Simulation summary

Compound & System & Theory & Remark & Result \\
\hline
hexagonal La2O3 & substitutional titanium impurity at the lanthanum site (Ti_La), charge 0, spin 1/2, about Cs symmetry & r²SCAN on HSE06 geometries & - & net spin on all the La atoms 0.04 electrons; net spin on all the O atoms 0.09 electrons; net spin on all the Ti atoms 0.87 electrons \\
monoclinic ZrO2 & defect pair of a substitutional lanthanum impurity at the zirconium site and a substitutional titanium impurity at the zirconium site (La_Zr–Ti_Zr), charge 0, spin 1/2, about C1 symmetry & DD-PBE0 on HSE06 geometries & a lower, rearranged state exists & net spin on all the La atoms 0.01 electrons; net spin on all the O atoms 1.03 electrons; net spin on all the Ti atoms -0.01 electrons; net spin on all the Zr atoms -0.03 electrons \\